Simulation summary

Pd7SeTe8 (Cm), far pair
functional: r²SCAN
density of states within about 0.4 eV of the Fermi level: 0.538 states/eV per atom

BaY2S3 (P-3m1), Sc substituting for Y, 1 in 8
functional: HSE
density of states within about 0.4 eV of the Fermi level: 0.332 states/eV per atom

Nb₂PtSi₂ (P4/mbm, tetragonal), Au_{Pt}, 1 in 6
functional: optPBE-vdW
density of states within about 0.4 eV of the Fermi level: 0.571 states/eV per atom

Na₂Fe₂OSe₂ (I4/mmm, tetragonal), neutral Feᵢ, 35-atom cell
functional: r²SCAN
density of states within about 0.4 eV of the Fermi level: 0.274 states/eV per atom
spin polarisation near the Fermi level: -95.62 %
net spin moment of the cell: 42 μB
largest spin moment on one atom: 3.456 μB

TiMoAl₄ (I-4m2, tetragonal), substitutional vanadium impurity at the Mo site, 1 in 4
functional: GGA-PBEsol
density of states within about 0.4 eV of the Fermi level: 0.640 states/eV per atom

Mn4AuC2As (P-6m2)
functional: HSE03
density of states within about 0.4 eV of the Fermi level: 0.382 states/eV per atom
spin polarisation near the Fermi level: -16.14 %
largest spin moment on one atom: 3.165 μB

TaCo₂Al (Fm-3m, cubic), Re_{Ta}, 1 in 8
functional: GGA-PBEsol
density of states within about 0.4 eV of the Fermi level: 0.655 states/eV per atom
spin polarisation near the Fermi level: -17.22 %
net spin moment of the cell: 16.48 μB
largest spin moment on one atom: 1.066 μB

Ta₃WS₆Se₂ (Imm2, orthorhombic), neutral Va_{Se}, 24-atom cell
functional: r²SCAN+rVV10+SOC
density of states within about 0.4 eV of the Fermi level: 0.337 states/eV per atom

Y₃Fe₈Ni (R-3m, rhombohedral), neutral Va_{Y} (20-fold site), 36-atom cell
functional: GGA-PBEsol
density of states within about 0.4 eV of the Fermi level: 1.125 states/eV per atom
spin polarisation near the Fermi level: -26.14 %
net spin moment of the cell: 48.13 μB
largest spin moment on one atom: 2.351 μB

Ti₂NbMo₃ (C2, monoclinic)
functional: r²SCAN
density of states within about 0.4 eV of the Fermi level: 0.887 states/eV per atom

Ru₅Rh₄Pt (Pm, monoclinic), neutral Oᵢ, 40-atom cell
functional: r²SCAN
density of states within about 0.4 eV of the Fermi level: 1.137 states/eV per atom

PdAsS (P2₁3, cubic)
functional: r²SCAN
density of states within about 0.4 eV of the Fermi level: 0.426 states/eV per atom